Simulation summary

crystal  case  method  remark  core-level Pd 3d5/2 binding-energy shift (relative to Pd bonded to 8 C in gaseous PdCp(allyl)) [eV]
gaseous bis(hexafluoroacetylacetonato)palladium (Pd(hfac)2)  Pd atom (bonded to 4 O), isolated molecule  RPBE ΔSCF on r²SCAN+rVV10 geometries  its lab check passed, but lacked some of these elements; functionals disagree widely; less sure for a transition metal in a compound  1.51